First-principles data

Within LDA + Landauer transport, Co in fcc Ir (at the Σ3 (112)[1-10] STGB) (sitting substitutionally on Ir positions, solute excess counted as 1.38 solute atoms per nm²) (remark: the same calculation in r2SCAN missed its lab check on pure metals' clean boundaries; what a magnetic solute adds depends strongly on the functional; may not be converged) is found to have a specific resistance added to the clean boundary's of 0.025 fΩ m², a specific resistance of 0.582 fΩ m², a mean electron reflection probability of 54.0 % and a Landauer conductance per area of 0.9280 ×10¹⁵ S/m².
Within LDA + Landauer transport, substitutional Co on the Ru site at the Σ7(321)[-111] symmetric tilt grain boundary in CsCl-type RuAl (boundary loaded with 3.0 solute atoms per nm²) (remark: the same calculation in r2SCAN missed its lab check on pure metals' clean boundaries; the functionals differ widely on the added resistance; what a magnetic solute adds depends strongly on the functional; the functionals differ on the solute's moment; may not be converged; its magnetic state is unsure) is found to have a specific resistance added to the clean boundary's of -0.21 fΩ m², a specific resistance of 0.857 fΩ m², a mean electron reflection probability of 54.0 % and a Landauer conductance per area of 0.6299 ×10¹⁵ S/m².
Within r²SCAN + Landauer transport, Zn in fcc Rh (at the Σ3 (112)[1-10] STGB) (sitting substitutionally on Rh positions, solute excess counted as 2.83 solute atoms per nm²) (remark: this method missed its lab check on pure metals' clean boundaries; may not be converged) is found to have a specific resistance added to the clean boundary's of 0.114 fΩ m², a specific resistance of 0.482 fΩ m², a mean electron reflection probability of 52.6 % and a Landauer conductance per area of 1.093 ×10¹⁵ S/m².
Within LAK + Landauer transport, Zn at the Σ3 (112)[1-10] symmetric tilt grain boundary (coherent twin) in bcc W (substituting for W, 1.36 solute atoms per nm²) (remark: the same calculation in r2SCAN missed its lab check on pure metals' clean boundaries; the functionals differ widely on the added resistance; may not be converged) is found to have a specific resistance added to the clean boundary's of 0.28 fΩ m², a specific resistance of 1.39 fΩ m², a mean electron reflection probability of 50.4 % and a Landauer conductance per area of 0.3629 ×10¹⁵ S/m².
Cu substituting for Al at the (112)[1-10] symmetric tilt grain boundary in θ-CuAl2 (1.21 solute atoms per nm²) was studied in PBEsol + Landauer transport (remark: the same calculation in r2SCAN missed its lab check on pure metals' clean boundaries; may include another fault beside the boundary; a lower structure may exist; may not be converged), where its specific resistance added to the clean boundary's equals -0.020 fΩ m², its specific resistance equals 0.496 fΩ m², its mean electron reflection probability equals 33.8 % and its Landauer conductance per area equals 0.6803 ×10¹⁵ S/m².
Within r²SCAN + Landauer transport, the Mg-doped Σ13 (510)[001] symmetric tilt GB in fcc Cu (sitting substitutionally on Cu positions, solute excess counted as 1.02 solute atoms per nm²) (remark: this method missed its lab check on pure metals' clean boundaries; may not be converged) is found to have a specific resistance added to the clean boundary's of 0.005 fΩ m², a specific resistance of 0.117 fΩ m², a mean electron reflection probability of 11.7 % and a Landauer conductance per area of 0.9971 ×10¹⁵ S/m².
Ag at the (10-13)[1-210] symmetric tilt grain boundary in hcp Ru (substituting for Ru, 4.5 solute atoms per nm²) was studied in LAK + Landauer transport (remark: the same calculation in r2SCAN missed its lab check on pure metals' clean boundaries; may not be converged), where its specific resistance added to the clean boundary's equals 0.206 fΩ m², its specific resistance equals 0.525 fΩ m², its mean electron reflection probability equals 48.1 % and its Landauer conductance per area equals 0.9168 ×10¹⁵ S/m².